First-principles data

Hf-Ni-Al compound Hf6NiAl2 in P-62m; DFT-r2SCAN; states at the Fermi level 0.80 per eV per atom